[r2SCAN+D3(BJ)] BaSnO2Se (P4/mmm): ΔHf = -1.70 eV/atom